With LDA, we obtain for V8Ga4BC3 (space group R3m, rhombohedral) (remark: doubtful: it includes the strain energy of another functional's geometry) a V2GaC–V2GaB mixing energy (R3m endmembers as reference) of -6.150 meV atom⁻¹.